Compound & Case & Method & Remark & A$_{iso}$(¹⁰⁵Pd) [MHz] & Dipolar ¹⁰⁵Pd hyperfine coupling constant T (A∥ = A$_{iso}$ + 2T) [MHz] \\
\hline
m-hafnia & Pd incorporated on the Hf sublattice (PdHf), charge -3, spin 1/2, about C1 symmetry, nucleus: Pd with 4 O at 2.09 to 2.26 Å, part of the defect and with the most spin & PBEsol on HSE06 geometries & transition-metal guests' couplings missed their lab check; the orbital term is left out, and may be large & 81.8 & 39.9 \\